La2Bi2O4TeSe in Pm, monoclinic was studied in Hartree-Fock (remark: doubtful: it includes the strain energy of another functional's geometry), where its mixing enthalpy with respect to P21/m LaBiO2Se and P21/m LaBiO2Te equals 13.87 meV per atom.